We ran rev-vdW-DF2 on SSe3Te2Ti3 (P3m1) and found that its average volume per atom is 23 Å³/atom.